First-principles data

Q: What does r2SCAN give for Ag₅Hg₂Cl₉ (#139)?
A: The net spin moment is 0.00 Bohr magnetons per atom.